Task: estimate the r²SCAN+rVV10 result for a loss peak (mostly the O-H stretch of OH bonded to Sn; the higher in wavenumber of 2 such) in the infrared difference spectrum (after less before, reacting groups only, field normal to the surface, 20 cm-1 line width) of the step Sn-O-H* + HfCl4 → Sn-O-HfCl3* + HCl (earlier: SnCl4 binds at O-H and loses Cl as HCl, then H2O replaces the grafted group's Cl with OH, releasing HCl (three times)) on α-cristobalite SiO2(101) with 4.9 single silanols per nm² (1.6 nm² cell) (remark: not checked against measurements; the product may have lower forms).
Answer: per-cell reduction in infrared intensity I_IR, from peak height as a single-line equivalent 30 km/mol

Q: What does PBE0-D3(BJ) on r²SCAN+rVV10 geometries give for the reaction Ge-Ge + CH3OH → Ge-OCH3 + H-Ge of one molecule with one Ge-Ge bond in GeSe glass (at one 2.55 Å bond picked for a low transition state, with the attacked Ge bonded to 1 Se and 3 Ge, and the leaving Ge to 3 Se and 1 Ge at angles of 110°, 110° and 127° to the bond) (remark: barely checked against measurements; a learned potential made the glass; other bonds change too; probably about 0.2 eV too low, to judge by coupled cluster on molecules; the highest of 2 saddles; a higher saddle may lie on the way)?
A: The transition-state energy relative to the gas-phase molecule and pristine glass is 1.17 eV and the energy barrier relative to the most stable pre-reaction complex at the bond is 0.58 eV.

Task: estimate the harmonic transition-state theory on r²SCAN+rVV10//rev-vdW-DF2 result for the reaction Ru(chd)(CO)3* → Ru(CO)3* + chd* on Al-terminated RuAl(100) precovered with 22.3 Ru per nm² (1.61 nm² cell, chd: 1,3-cyclohexadiene) (remark: the same calculation in rev-vdW-DF2 missed its lab check on clean surfaces' barriers; the surface itself rearranges; may include the slab's own magnetism; the layer rearranges into a higher form than its reference, and a lower one may exist; an adsorbate's ring lies on the surface, and has nearly left its metal; it may split as it lands; the barrier may be too high, as the path starts above the reactants' lowest state; the program warned about an electronic state; the search may have missed a lower arrangement of the layer; may be too fast, as any rise to the separated fragments isn't counted).
Answer: log10 of the forward rate constant in s⁻¹ at 200 °C 8.9, log10 of the forward rate constant in s⁻¹ at 300 °C 9.7 and log10 of the forward rate constant in s⁻¹ at 400 °C 10.2

Task: estimate the r2SCAN result for Sn on Hf's site next to interstitial Cu in monoclinic HfO2 [P21/c] (in its lowest form at each charge) (remark: not checked against measurements).
Answer: lowest eigenvalue of the elastic dipole tensor in charge state -1, with the Fermi level at the VBM (positive for lattice expansion) 19.8 eV, middle eigenvalue of the elastic dipole tensor, charge state -1, E_F at the valence band maximum (positive for lattice expansion) 26.9 eV and largest eigenvalue of the defect force-dipole tensor at charge -1, with the Fermi level at the valence band edge (positive when the defect expands the lattice) 28.4 eV

Task: estimate the r²SCAN+rVV10 on rev-vdW-DF2 geometries result for an ordered monolayer of the alcohol C4H10O (R-OH → RO* + H*, R = butyl, H* on a surface anion) on bare tetragonal SrTiO3(001), SrO-ended (3.3 molecules per nm², 1 per cell) (remark: this kind of calculation missed its lab check; such changes were mostly too negative).
Answer: coating-induced vacuum level shift without band bending 1.31 eV

Task: estimate the rev-vdW-DF2 result for H adatom on Ir(211) at an hfac precoverage of 2.2×10¹⁴ cm⁻² (1.82 nm² cell, hfac: hexafluoroacetylacetonate).
Answer: net Bader charge of the adsorbate -0.10 e, Δφ on adsorption -0.01 eV and highest harmonic vibrational frequency of the adsorbate 1416 cm^-1

Task: estimate the r²SCAN+rVV10 result for isolated gallium adatom on an unsupported 2H-MoS₂ monolayer (remark: depends on the cell's size; a carrier spreads over the cell; not checked against measurements).
Answer: uncharged defect formation energy with solid gallium as the reservoir 1.52 eV

Task: estimate the ωB97M-V/SMD//B3LYP-D4 result for the aqueous oxidation of the Ge-Si bond of GeH2-Si on an edge of a ten-atom cage cut from silicon and capped with H, as on a (100) face, with Si elsewhere (a cluster model of SiGe) by peracetic acid (3 further explicit waters, etchant at 1 mol/L, multistep oxidation) (remark: this method missed its lab check).
Answer: Gibbs energy change ΔG for forming the prereaction complex from the separated reactants at 25 °C 23.1 kJ/mol, Gibbs free energy of the first transition state (Si-O bond formation) relative to the separated reactants at 25 °C 101.9 kJ/mol, Gibbs free energy of the intermediate (bond intact) relative to the separated reactants at 25 °C 99.3 kJ/mol, Gibbs energy of the second transition state relative to the separated reactants (Ge-O forms, Ge-Si breaks, O-O breaks and H transfer, 25 °C) 111.3 kJ/mol and relative Gibbs energy of the post-reaction complex (25 °C, separated reactants as zero) -377.6 kJ/mol

Task: estimate the RPBE on r²SCAN geometries result for one impact of a neutral 25 eV Ar atom on Si(111) fully capped with H on top Si sites, 7.8 nm⁻² of which have been exchanged for Cl (incident along the normal, on a line that passes 1.72 Å from Cl 2.1 Å above the top and 1.72 Å from Si at the top, slab at 0 K) (remark: not checked against measurements; one trajectory, not a mean).
Answer: irreversible energy change: relaxed slab with the Ar and all ejecta at rest, over the untouched slab and the free projectile 6.71 eV

Q: What does B3LYP-D4/C-PCM give for the second transition state of Si-Si bond rupture in SiH₂(SiH₃)-SiH₃, modelling silicon, by HF₂⁻(aq) (no further explicit waters, etchant at 1 mol/L, associative path; at this point: Si-Si breaks)?
A: The silicon–silicon separation along the bond to the leaving group is 2.693 angstrom and the imaginary-mode frequency ν_i (magnitude) is 254 cm^-1.

Q: What does DD-RSH-CAM give for an erbium-for-germanium substitution in rutile GeO₂ (remark: a charge may not be stable; the host's gap may be too wide; this method missed its lab check; 4f levels left out)?
A: The trap level E_t − E_v (0/+) is 1.29 eV, the trap depth E_c − E_t (0/+) is 3.90 eV, the trap level E_t − E_v (−/0) is 1.49 eV and the trap depth E_c − E_t (−/0) is 3.71 eV.

Q: What does r²SCAN ΔSCF give for a Zn atom (neighbours O at 2.01, 2.03, 2.06, 2.15 and 2.38 Å; nearest metal Zn at 2.98 Å) in amorphous Ga-Zn oxide (Ga:Zn = 5:1) (defect-free, quenched sample 6) (remark: not checked against measurements; a learned potential made the glass)?
A: The ΔE_B(Zn 2p) with respect to the pristine-film Zn average is 0.02 eV.